Simulation summary

According to r2SCAN+rVV10, the Pd monomer at an A step (square microfacet) on Ir(111) has a nearest-neighbor Ir distance at the step foot of 2.62 angstrom, a Bader atomic charge at the step foot of 0.04 e and a magnitude of the Hirshfeld spin moment at the step's foot of 0.00 Bohr magnetons.